Simulation summary

[DFT-r2SCAN] Rb2Ba4Ti2O9 (I4/m): bulk modulus = 63 GPa
[DFT-r2SCAN] CuScTi₂N₄ (P3̄m1): bulk modulus = 221 GPa
[DFT-r2SCAN] Ca8Ni3Au5 (Cmm2): bulk modulus = 51 GPa
[DFT-PBEsol] K₂Mo₂O₇ (P1̄): bulk modulus = 25 GPa
[DFT-r2SCAN] SiTeO4 (P21/m): bulk modulus = 39 GPa
[r2SCAN+rVV10] Cu₂TeS₃ (Cc): bulk modulus = 59 GPa
[DFT-r2SCAN] Er₃Ru₂GaGe₂ (Cmc2₁): bulk modulus = 110 GPa
[DFT-r2SCAN] NiAg₆Au₁₇ (Immm): bulk modulus = 141 GPa
[DFT-r2SCAN] Ca₃Zn₃Al₁₀Te₂₀ (P1): bulk modulus = 29 GPa
[r2SCAN+rVV10] InSeCl (P2₁/c): bulk modulus = 25 GPa
[DFT-r2SCAN] Cu2Ta4O11 (P-1): bulk modulus = 192 GPa
[r2SCAN+rVV10] stannite Cu₂CdSiTe₄ (I4̄2m): bulk modulus = 57 GPa
[DFT-r2SCAN] TiSn₇O₁₆ (Immm): bulk modulus = 210 GPa
[r2SCAN+U] LiY₇Ni₇CrF₄₀ (P1): bulk modulus = 58 GPa
[DFT-r2SCAN] Pb₂₆CrSe₂₇ (I4/mmm): bulk modulus = 50 GPa
[DFT-r2SCAN] LaPtN (P4₂/mmc): bulk modulus = 136 GPa
[DFT-r2SCAN] CuGaPb2 (I4/mcm): bulk modulus = 55 GPa
[DFT-r2SCAN] HfAl₈C₇ (R3m): bulk modulus = 173 GPa
[DFT-r2SCAN] Mn₃Ni₂Si (Fd3̄m): bulk modulus = 135 GPa
[r2SCAN+rVV10] orthorhombic ZnSiN₂ (Pna2₁): bulk modulus = 221 GPa
[DFT-r2SCAN] La₂Pd₃Ga₂ (Cmcm): bulk modulus = 93 GPa
[r2SCAN+rVV10] Cu₁₁Mg₂BeInSn₅Te₂₀ (P1): bulk modulus = 53 GPa
[DFT-r2SCAN] Zr₂Ru₅Ga₂ (Cmcm): bulk modulus = 211 GPa
[r2SCAN+rVV10] K₂BiS₂ (P1̄): bulk modulus = 18 GPa
[DFT-r2SCAN] K2Na6Mg7ZnH24 (R-3): bulk modulus = 41 GPa
[DFT-r2SCAN] CsZr₆C₄Bi₃ (R3̄m): bulk modulus = 55 GPa
[r2SCAN+rVV10] Mg₃GaN (Pm3̄m): bulk modulus = 82 GPa
[r2SCAN+U] CsLiNi₁₂Sb₂O₁₈ (Cm): bulk modulus = 92 GPa
[DFT-r2SCAN] ScSb5O14 (P-1): bulk modulus = 161 GPa
[DFT-r2SCAN] K₁₅MgIn₁₅SnO₃₂ (Cm): bulk modulus = 94 GPa
[r2SCAN+U] YW₂MoO₈ (P2/c): bulk modulus = 181 GPa
[DFT-r2SCAN] ScNb₃Mo₂N₆ (P6̄): bulk modulus = 321 GPa